DFT results

When cubic BeSe(110) covered by trigonal La2O3(01-11) is calculated with r2SCAN+rVV10 with HSE06 band edges, the band offset VBM(La2O3) − VBM(BeSe) is -0.870 eV and the band offset CBM(La2O3) − CBM(BeSe) is 1.07 eV.
When a cubic RbBr(100)/tetragonal BaS3(001) stack is calculated with r2SCAN+rVV10, the work of separation per unit area is 0.169 J m-2, the shortest distance across the interface is 3.40 Å and the interface dipole barrier is -0.291 eV.
When TaVCr (P4122) is calculated with PBEsol, the volume per atom is 14.0 A^3/atom.
We ran r2SCAN on orthorhombic Zn2MnO3 (Cmc21, orthorhombic) and found that its volume per atom is 12.2 A^3/atom.
When I4/mmm Ba2HfS4(001) on I4/mmm Ba2ZrS4(001) is calculated with r2SCAN+rVV10 with HSE06 band edges, the band offset VBM(Ba2HfS4) − VBM(Ba2ZrS4) is -0.0657 eV and the band offset CBM(Ba2HfS4) − CBM(Ba2ZrS4) is 0.195 eV.
We ran r2SCAN+rVV10 with HSE06 band edges on cubic HfO2(111) covered by cubic ZrO2(111) and found that its band offset VBM(ZrO2) − VBM(HfO2) is -0.135 eV and its band offset CBM(ZrO2) − CBM(HfO2) is -0.571 eV.
We ran r2SCAN on orthorhombic V3CrB2 (Amm2, orthorhombic) (partner: MgO(001), face: (0 0 1)) and found that its work of adhesion to MgO(001) (r2SCAN) is 2.37 J m-2 and its W_adh/(2γ_film) on MgO(001) calculated with r²SCAN is 0.38.
We ran r2SCAN with HSE06 band edges on a CoSi2/CdS(10-10) Schottky junction (remark: this method failed a lab check: a barrier's change between two contacts on one III–V crystal; this method failed a lab check: a barrier's change between two nitrides or other such compounds on Si or Ge) and found that its electron Schottky barrier is 0.254 eV and its hole Schottky barrier is 1.91 eV.